DFT (r2SCAN) run on low-density amorphous InGaZnO4 (4.75 g/cm³), Zn atom (bonded to 4 O at 1.94 to 2.01 Å), defect-free quenched configuration #7 (remark: such values missed their lab check; a learned potential made the glass; the sign means little, as η is near 1) finished: ⁶⁷Zn quadrupole coupling constant (C_Q) = -14.0 MHz, electric-field-gradient (EFG) asymmetry η = 1